Simulation summary

With LDA, we obtain for the neutral Al self-interstitial in Zr4Al2CN (P-3m1, #164) (32-atom host supercell, chemical potentials taken from the elemental phases) (remark: doubtful: it includes the strain energy of another functional's geometry) a formation energy of -0.65 eV.